First-principles data

compound, symmetry, case, functional, remark, result
layered hexagonal (held flat) GaN with Mg on 8.33% of the cation sites and Ta on 4.17% of the cation sites, -, "stress-free, one quasi-random Ga42Mg4Ta2N48 cell", HSE06 on r2SCAN+rVV10 geometries, not checked against measurements, highest filled level relative to the wurtzite phase's (aligned at the anions) 0.52 eV; lowest empty level relative to the wurtzite phase's (aligned at the anions) 0.02 eV
wurtzite GaN, P63mc, "Al on Ga's site next to Li on Ga's site, charge -1, spin 1/2, about C1 symmetry, nucleus: Ga with 4 N at 1.93 to 1.97 Å, 1.94 Å from the atom with the most spin", DFT-HSE06, the isotropic part lacks core polarization, isotropic ⁶⁹Ga hyperfine coupling a -93.7 MHz; axial ⁶⁹Ga hyperfine coupling b (A∥ = a + 2b) -0.39 MHz
"Al2O3(0001) (α phase, bare surface)", -, "band of the antisymmetric Mo-F stretch of F bonded to Mo (one mode per cell) at the reacting site after the step MoF6 → MoF5* + F*, 1.4 nm² cell", r2SCAN+rVV10, "not checked against measurements; the product may have lower forms; less sure, as it couples to atoms that were held", "infrared intensity (per cell, field normal to the surface) 0.0 km/mol"
the aqueous cleavage of the Ti-N bond of TiF3-NH2 (a cluster model of the oxidised surface of a nitride of Ti) by H2O2 (keeping its O-O bond), -, "3 further explicit waters, etchant at 1 mol/L, a path on which the metal first binds the new group", r2SCAN-D4/SMD//B3LYP-D4, "this method missed its lab check; the metal has fewer neighbors than in many solids, so may react far more easily than its film; the metal may hold too few waters; ωB97M-V's barriers on metals are below measured ones", "Gibbs energy barrier at 25 °C (largest rise from the reactants or any minimum reached first) 41.2 kJ/mol; log10 of the Eyring rate per bond in s⁻¹ (25 °C, 1 mol/L of etchant) 5.6"
a shorted capacitor of polar (Pca21) ZrO2 (001) between Cu(111) electrodes, -, "8 cation planes thick, fcc Cu strained to fit the film, abrupt single-domain model, polarization counted from cubic fluorite", RPBE on r2SCAN+rVV10 geometries, the same calculation in HSE06 missed its lab check, electron barrier (interface that the polarization points toward) 2.27 eV; hole barrier (interface that the polarization points toward) 1.67 eV
HfO2 in the polar orthorhombic (Pca2₁) phase with anion-site N (3.12%) and compensating vacancies on 1.56% of the O sites, -, "(001) film at -2% biaxial strain, Hf32O61N2 cell, uniform polarization reversal with the polar and spacer layers swapping roles", HSE06 on r2SCAN+rVV10 geometries, not checked against measurements, switching barrier 82.3 meV per formula unit
aqueous [Ba(C6H4O2)(H2O)6] complex, -, "distorted dodecahedral, singlet, ligand bound by 2 phenolic O; ligand, in any protonation state: catecholate", B3LYP-D4/C-PCM with no outer waters, -, O-H bond length of the most positive H 0.970 Å; zero-point energy 588.4 kJ/mol; coordination number of Ba 8
"first transition state in the aqueous cleavage of the Zn-O bond of Zn(OH)(H2O)2-OIn(OH)2(H2O) (a cluster model of an oxide of In, Ga, Zn or Sn, such as IGZO or ITO) by H3PO4", -, "3 further explicit waters, etchant at 1 mol/L, a path on which the metal first binds the new group; at this point: Zn-O forms", B3LYP-D4/C-PCM, -, magnitude of the imaginary frequency 75 cm-1